{"formula": "Ta3VS6", "sg": "P6322", "xc": "DFT-r2SCAN", "quadrupole coupling size (S) [MHz]": 4.07, "highest NQR line (S) [MHz]": 2.04}
{"formula": "CaPdZnGa2", "sg": "I-4m2, tetragonal", "xc": "DFT-r2SCAN", "formation energy [eV per atom]": -0.6}